DFT results

Q: What does hybrid DFT (HSE06) give for missing O atom near the interface of amorphous Al2O3 with amorphous SiO2 (d = 3.2 Å from interface 2 into a-Al2O3, local coordination 3 × Al) (remark: one site in one model; one charge is only metastable; the glass itself may hold the carrier; this method missed its lab check; includes rebonding)?
A: The vertical charge transition level above the VBM of amorphous Al2O3 (charge -1 → 0) is 4.26 eV, the Franck-Condon shift in the final state of the -1 → 0 charge transition is 1.48 eV and the offset ΔQ of the potential energy minima in the configuration coordinate diagram, 0/-1 is 4.7 amu^½ Å.